Simulation summary

formula  space group  functional  mean first-shell distance ⟨R⟩ for the P site [Å]
AlBP2  C2/m  rVV10  2.016
In6GaAlP8  Pm  PBEsol  2.499
NaLiP2Se4  Cm  PBEsol  2.435
Zr4GeP7  Pm  r2SCAN  2.708
Sb2P2Se3Te3  Pm  PBE+D3(BJ)  2.538